We ran HSE06 at r2SCAN's lattice on Si on Hf's site next to a vacancy of Hf in HfSiO4 in I41/amd (charge -4, C2 symmetry) and found that its average distance between the defect Si atom and 2 neighboring O atoms is 1.593 angstrom.